Simulation summary

Hf(NH3)I4(ads) → Hf(NH2)I4(ads) + H(ads) on HfN(100) with mixed Hf/N termination was studied in rev-vdW-DF2 (remark: a much lower path may exist), where its N-H distance in the transition state (breaking bond) equals 1.38 Å, its magnitude of the transition state's imaginary frequency (rigid slab) equals 1463 cm-1, its net Bader charge on the adsorbate in the transition state equals -0.76 e and its zero-point correction to the forward barrier equals -0.16 eV.